First-principles data

gas-phase reaction NiCl2(py) → NiCl2 + pyridine, py: pyridine / PBE0-D3(BJ) / interatomic distance from nickel to the nitrogen atom of the leaving ligand in the reactant 2.004 Å / total Mayer-Wiberg bond order to the leaving ligand 0.33 / compliance-based force constant of the bond that breaks 137 N/m / QTAIM charge of the leaving ligand in the reactant 0.15 e / bond snapping energy (electronic, unrelaxed fragments) 163 kJ mol⁻¹